HfNb2WO8 (Pmmm)
functional: r2SCAN
remark: doubtful: it includes the strain energy of another functional's geometry
E_mix (ref. HfNb3O8 and HfW3O8, both Pmmm): 4.395 meV per atom